Computed values

Calculations on W4S5Se3 [P3m1] (at 1.5 GPa) with CHGNet 0.3.0+D3(BJ) (machine-learned potential) (remark: without LO-TO splitting) yield a maximum zone-center phonon frequency (no LO-TO splitting) of 436 cm⁻¹.